First-principles data

Calculations on InAl3P3As in Pmm2, no. 25 (+1.5% biaxial strain in the (001) plane) with r2SCAN+D3(BJ) (remark: without LO-TO splitting) yield an ω_max(Γ) of 442 cm-1. Calculations on HgGaAlS3Se in P1, no. 1 (-3% biaxial strain in the (010) plane, other dimensions held) with HSE06 yield a calculated minimum direct band gap of 2.642 eV. Calculations on Cu3Ni2 in C2/m, no. 12 with HSE06 yield a lowest zone-centre optic mode frequency (negative when imaginary) of 80.45 cm-1. With r2SCAN, we obtain for LaInSe2 in R3m a mean atomic volume of 32.3 Å3/atom. With LDA, we obtain for Ir3In in Pm-3m an average DOS within approximately ±0.2 eV of the Fermi level of 1.039 states/eV per atom, a Hill shear modulus of 102.2 GPa, a Hill-averaged Young's modulus of 274.7 GPa, a C11 of 369.6 GPa, a C12 of 254.9 GPa and a C44 of 150.5 GPa. Calculations on Sc2InAl3N6 in P-3m1, no. 164 with GAM yield a calculated Eg of 1.12 eV. Calculations on SrCdIn in C2/m, no. 12 with PET-OMat-S (machine-learned potential) yield a Hill shear modulus of 17.92 GPa, a Hill-averaged Young's modulus of 45.54 GPa, a Poisson's ratio (Hill) of 0.271, a polycrystalline longitudinal sound velocity of 3.142 km s⁻¹, a transverse acoustic velocity vT in polycrystalline form of 1.762 km s⁻¹ and a Debye temperature from elastic constants of 187.5 K. Calculations on ordered Sn0.5Ge0.25Si0.25 in C2, no. 5 (-1.2% uniaxial strain along [100]) with HSE06 yield a mean atomic volume of 27.4 Å3/atom. With WC, we obtain for fluorite-type CoSi2 in Fm-3m (+2% biaxial strain in the (001) plane) a calculated Eg of 0.00 eV. With PBEsol, we obtain for RbCdYF6 in P312, no. 149 a mean atomic volume of 19.9 Å3/atom. Calculations on Ir3Cu in R-3m, no. 166 with MACE-MPA-0 (machine-learned potential) yield a mean atomic volume of 14.0 Å3/atom. With PET-OMAD-S+D3(BJ) (machine-learned potential), we obtain for AuPS2 in Cm, no. 8 a Hill shear modulus of 25.77 GPa, a Hill-averaged Young's modulus of 65.99 GPa and a Poisson's ratio (Hill) of 0.280.